DFT results

LAK + Boltzmann transport with a constant mean free path predicts that Bi2Nb3S6 (space group P63/mcm) (r2SCAN structure) (remark: the same calculation in r2SCAN missed its lab check) has an apparent carrier concentration from the magnitude of the mean Hall coefficient at 295 K of 0.451 ×10²² cm⁻³ and a Hall-effect mobility at 295 K per nm of carrier mean free path of 4.11 cm2/V·s. HSE gives interstitial nitrogen (N_i) diffusion in periclase (magnesia) (path: the lowest for long-range travel, charge -1) (remark: a rival form or path lies close; not checked against measurements) an activation volume for migration (positive when the barrier increases with pressure) of 1.4 Å³, a strain derivative of the migration barrier for biaxial strain in the (001) plane (tensile positive), minimum over orientations of -161 meV/%, a dE_m/dε for in-plane biaxial strain, (001) plane (ε > 0 in tension, max. over orientations) of 51 meV/%, a (∂E_m/∂ε)_min over orientations, uniaxial stress along [110], tension positive of -125 meV/% and a maximum strain derivative of the migration barrier over orientations, uniaxial stress along [110] (tensile strain positive) of 24 meV/%. ωB97M-V//r²SCAN+rVV10 predicts that bis(1-dimethylamino-2-methyl-2-propoxo)tin adsorbed on α-cristobalite SiO2(101) with 4.9 single silanols per nm² (0.61 intact molecules per nm²) (remark: the same calculation in r2SCAN+rVV10 missed its lab check; partly dissociated, with a bond stretched by over 18%) has a binding energy to the surface (negative if bound) of -1.45 eV. LAK on r²SCAN geometries gives an O atom (bonded to 1 In and 2 Ga; 2.49 Å from the defect) at an O vacancy holding two H (charge 0; as two H on metals; the missing O was bonded to 3 In and 1 Ga; nearest metals Ga at 1.9 Å, In at 2.2 Å, In at 2.3 Å, In at 2.5 Å and In at 3.4 Å) in a-InGaO (In:Ga = 2:1) (remark: such values missed their lab check; a learned potential made the glass; the sign means little, as η is near 1) an electric quadrupole coupling constant C_Q of the O-17 nucleus of 3.63 MHz.